Calculations on tetragonal lanthanum niobate [P-4m2] with DFT-PBE yield a hole mass (harmonic mean over directions) of 6.549 m_e.

Calculations on monoclinic O4SiSn [P21] (+1.2% [100] uniaxial strain) with DFT-PBEsol yield a hole mass (harmonic mean over directions) of 4.510 m_e, an energy relative to the unstrained cell of 0.019 meV/atom and a uniaxial stress, positive in tension of 0.331 GPa.